Computed values

crystal, symmetry, system, method, remark, result
monoclinic hafnia, "P2₁/c, monoclinic", "point defect Se_O, on O bonded to 4 Hf at 2.20 Å on average, magnetization 1 μB per cell at charge +5 and 0 μB per cell at charge +4", DD-r2SCAN, it has rearranged away from the named sites; one charge is never the lowest (negative U); an unsure charge correction; such values missed their lab check, emission width at 0 K (electron capture at charge +5) 0.50 eV
monoclinic gallium(III) oxide, -, "point defect V_Ga, Ga site with O coordination number 4 and average bond distance 1.84 Å, supercell moment 1 μB for charge 0, 2 μB for charge -1, metastable atomic arrangement for charge 0", HISS, one charge is never the lowest (negative U); may be a broken-symmetry spin state; such values missed their lab check, emission width at 0 K (electron capture at charge 0) 0.65 eV
4H-silicon carbide, "P6₃mc, hexagonal", "point defect Re_Si, at the k site of Si, total magnetic moment 2 μ_B for q = +1 and 1 μ_B for q = 0", HSE06 hybrid DFT, such values missed their lab check, emission width at 0 K (electron capture at charge +1) 0.29 eV; emission width at 0 K (hole capture at charge 0) 0.31 eV
beta-silicon nitride, -, "point defect Re_Si, total magnetic moment 2 μB for q = +1 and 1 μB for q = 0", HISS, such values missed their lab check, emission width at 0 K (electron capture at charge +1) 0.49 eV; emission width at 0 K (hole capture at charge 0) 0.49 eV
monoclinic IGZO (InGaZnO₄), "P2/m, monoclinic", "Al_Zn–V_O center, cation-ordered model, O sublattice site surrounded by 3 In + 1 Zn at 2.12 Å on average, spin moment 1 μB at charge +2 and 0 μB at charge +1, higher-energy local minimum at charge +1", r2SCAN meta-GGA, one charge is never the lowest (negative U); the pair isn't bound at some charges; such values missed their lab check, emission width at 0 K (hole capture at charge +1) 0.41 eV
w-aluminum nitride, -, "point defect Si_N, total magnetic moment 3 μB for q = +2 and 2 μB for q = +1", HISS, the spin is unsure; such values missed their lab check, emission width at 0 K (electron capture at charge +2) 0.54 eV; emission width at 0 K (hole capture at charge +1) 0.52 eV
cubic diamond (carbon), -, "point defect Cu_C, total magnetic moment 2 μB for q = +1 and 3 μB for q = 0", DD-r2SCAN, the spin is unsure; such values missed their lab check, emission width at 0 K (electron capture at charge +1) 0.20 eV; emission width at 0 K (hole capture at charge 0) 0.21 eV
hafnon (hafnium silicate), -, "point defect V_Si, net magnetization 1 μB (q = -3), 0 μB (q = -4), metastable geometry for q = -4", HSE06 hybrid DFT, one charge is never the lowest (negative U); such values missed their lab check, emission width at 0 K (electron capture at charge -3) 0.58 eV
diamond-cubic germanium, "Fd3̄m, cubic", "Sb_Ge–V_Ge center, total magnetic moment 1 μB for q = -2 and 0 μB for q = -3", DD-r2SCAN, less sure for a partly filled level; depends on the cell's size; such values missed their lab check, emission width at 0 K (electron capture at charge -2) 0.06 eV; emission width at 0 K (hole capture at charge -3) 0.05 eV
α-gallium nitride, -, "Sc_Ga–V_N center, total magnetic moment 1 μB for q = 0 and 2 μB for q = -1", HISS, the spin is unsure; such values missed their lab check, emission width at 0 K (hole capture at charge -1) 0.39 eV
alpha-aluminum oxide, -, "point defect P_O, net magnetization 0 μB (q = +3), 1 μB (q = +2), metastable geometry for q = +3", r2SCAN meta-GGA, it has rearranged away from the named sites; one charge is never the lowest (negative U); such values missed their lab check, emission width at 0 K (electron capture at charge +3) 0.77 eV
diamond cubic silicon, "Fd3̄m, cubic", "Pt_Si–Sn_Si center, total magnetic moment 0 μB for q = 0 and 1 μB for q = -1", DD-r2SCAN, the spin is unsure; such values missed their lab check, emission width at 0 K (hole capture at charge -1) 0.11 eV
α-quartz SiO2, P3221, "C on Si's site, net spin 1 μB at charge -1 and 0 μB at charge -2", HSE06 hybrid DFT, it has rearranged away from the named sites; one charge is never the lowest (negative U); the same atoms are lower as another defect; a lower electronic state was found; such values missed their lab check, emission width at 0 K (hole capture at charge -2) 0.73 eV
baddeleyite (zirconium dioxide), -, "point defect Te_O, on O bonded to 3 Zr at 2.09 Å on average, magnetization 1 μB per cell at charge +1 and 0 μB per cell at charge 0", HSE06 hybrid DFT, it has rearranged away from the named sites; one charge is never the lowest (negative U); the host also self-traps holes; such values missed their lab check, emission width at 0 K (hole capture at charge 0) 0.45 eV
zinc-blende GaP, F-43m, "Au on Ga's site, net spin 3 μB at charge +1 and 2 μB at charge 0", DD-r2SCAN, the spin is unsure; such values missed their lab check, emission width at 0 K (electron capture at charge +1) 0.13 eV
zinc blende indium phosphide, "F4̄3m, cubic", "point defect Ga_P, net magnetization 0 μB (q = +4), 1 μB (q = +3), metastable geometry for q = +3", r2SCAN meta-GGA, it has rearranged away from the named sites; one charge is never the lowest (negative U); such values missed their lab check, emission width at 0 K (electron capture at charge +4) 0.09 eV
cubic boron arsenide, -, "point defect Co_B, total magnetic moment 2 μB for q = 0 and 3 μB for q = -1", r2SCAN meta-GGA, such values missed their lab check, emission width at 0 K (electron capture at charge 0) 0.11 eV; emission width at 0 K (hole capture at charge -1) 0.07 eV